ordered Mg₀.₅Hg₀.₂₅Zn₀.₂₅S (#8) (biaxial ε_∥ = -3%, (010) plane) was studied in DD-RSH-CAM, where its onset of strong absorption (10 per μm) equals 3.763 eV, its reflectance at 589 nm equals 14.94 %, its refractive index at 589 nm equals 2.260, its extinction coefficient at 589 nm equals 0.000, its refractive index at 193 nm equals 2.542 and its extinction coefficient at 193 nm equals 0.558.

Al₅CoNi₄ (#123) was studied in DFT (r2SCAN), where its density equals 6.114 g/cm³, its mean distance to the nearest neighbour equals 2.470 Å, its lattice constant a equals 2.845 Å, its lattice constant c equals 14.38 Å and its mean distance from the Ni site to its first shell of neighbours equals 2.579 Å.

Zn₃La₂Si (#69) was studied in hybrid DFT (HSE06), where its formation energy equals -0.53 eV per atom.

Within DFT-PBEsol, MgMnPbF₆ (#149) is found to have a largest spin moment on one atom of 4.535 μB, a magnetocrystalline anisotropy (positive for an easy axis) of -0.006 meV/atom, a magnetocrystalline anisotropy per volume (positive for an easy axis) of -0.071 MJ/m³ and an orbital moment of the most magnetic element of 0.001 μB.